DFT results

r2SCAN run on orthorhombic Zr2GeSiO8 (Cmmm, No. 65) (remark: doubtful: it includes the strain energy of another functional's geometry) finished: formation enthalpy = -2.9 eV atom⁻¹
PBE run on Mg2HfZrO6 (I4/m) finished: formation enthalpy = -2.8 eV atom⁻¹
SevenNet-0 (machine-learned potential) run on monoclinic Al2TaNbSe8 (C2/m, No. 12) finished: formation enthalpy = -0.6 eV atom⁻¹
PET-OMat-S (machine-learned potential) run on rhombohedral Hf3ZrCN3 (R3m, No. 160) finished: formation enthalpy = -1.6 eV atom⁻¹
PBE run on cubic ErNi4Ge12 (Im-3, No. 204) finished: formation enthalpy = -0.2 eV atom⁻¹
PET-OMAD-S (machine-learned potential) run on orthorhombic TiNb4VN6 (Pmm2, No. 25) finished: formation enthalpy = -1.3 eV atom⁻¹
LDA run on tetragonal SrCa6Cd (P4/mmm, No. 123) finished: formation enthalpy = -0.1 eV atom⁻¹
SevenNet-l3i5 (machine-learned potential) run on Cu2Mn2AsSb (P4mm) (remark: not the ground state) finished: formation enthalpy = 0.0 eV atom⁻¹
PBE+U run on monoclinic Na3Ag2V2F13 (C2/m, No. 12) finished: formation enthalpy = -2.7 eV atom⁻¹
PBE run on Sr3AsBi (Pm-3m) finished: formation enthalpy = -0.9 eV atom⁻¹
PW91 run on tetragonal HfTi2NbN4 (P4mm, No. 99) (remark: doubtful: it includes the strain energy of another functional's geometry) finished: formation enthalpy = -1.5 eV atom⁻¹
r2SCAN+rVV10 run on tetragonal TiWO5 (I4mm, No. 107) (remark: doubtful: it includes the strain energy of another functional's geometry) finished: formation enthalpy = -2.6 eV atom⁻¹
MACE-MPA-0 (machine-learned potential) run on tetragonal HfSnS4 (I-4, No. 82) finished: formation enthalpy = -0.8 eV atom⁻¹
PBE run on monoclinic ordered PdGe0.5Si0.5 (P21, No. 4) finished: formation enthalpy = -0.3 eV atom⁻¹
PET-OMAD-S (machine-learned potential) run on monoclinic NbWSi4 (C2/m, No. 12) finished: formation enthalpy = -0.5 eV atom⁻¹
PBE run on Pd4Al3Si (R3) finished: formation enthalpy = -0.8 eV atom⁻¹
LDA run on rhombohedral InGaO3 (R32, No. 155) (remark: doubtful: it includes the strain energy of another functional's geometry) finished: formation enthalpy = -1.9 eV atom⁻¹
LDA run on monoclinic IrAgCu2 (P2/m, No. 10) (remark: doubtful: it includes the strain energy of another functional's geometry) finished: formation enthalpy = 0.3 eV atom⁻¹
MACE-MPA-0 (machine-learned potential) run on tetragonal Pb2ZnN2 (I4/mmm, No. 139) finished: formation enthalpy = 0.5 eV atom⁻¹
PBE run on LiAgH2 (Pmn21) finished: formation enthalpy = -0.1 eV atom⁻¹
PBE run on cubic lead(II) zirconate finished: formation enthalpy = -2.4 eV atom⁻¹
PBEsol run on cubic ScCo3C (Pm-3m, No. 221) (remark: doubtful: it includes the strain energy of another functional's geometry) finished: formation enthalpy = -0.3 eV atom⁻¹
r2SCAN run on Ni2Si (Pnma) (remark: doubtful: it includes the strain energy of another functional's geometry) finished: formation enthalpy = -0.5 eV atom⁻¹; vs measured: formation enthalpy -132 kJ/mol, or -0.455 eV/atom (anti-PbCl2 type, low-temperature form, 298 K)
PET-OMat-S (machine-learned potential) run on rhombohedral Al4Ga3P5As2 (R3m, No. 160) finished: formation enthalpy = -0.5 eV atom⁻¹
r2SCAN+rVV10 run on trigonal TiSnS2Se2 (P3m1, No. 156) (remark: doubtful: it includes the strain energy of another functional's geometry) finished: formation enthalpy = -0.9 eV atom⁻¹
PET-OMAD-S (machine-learned potential) run on NaPt4Sb2 (R-3m) finished: formation enthalpy = -0.3 eV atom⁻¹
PBE run on tetragonal FeCoNi (I4mm, No. 107) finished: formation enthalpy = 0.0 eV atom⁻¹
PBE run on tetragonal BePb4SSe4 (I4mm, No. 107) finished: formation enthalpy = -0.4 eV atom⁻¹
PBE run on hexagonal TmDyFe8C2 (P6/mmm, No. 191) finished: formation enthalpy = -0.1 eV atom⁻¹
PBE+D3(BJ) run on HfTiTe4 (P-3m1) finished: formation enthalpy = -0.7 eV atom⁻¹
PBE+U run on rhombohedral Co3PO4F3 (R3, No. 146) finished: formation enthalpy = -2.1 eV atom⁻¹
revPBE run on orthorhombic ordered Sn0.5Ge0.5O (Cmc21, No. 36) (remark: doubtful: it includes the strain energy of another functional's geometry) finished: formation enthalpy = -0.9 eV atom⁻¹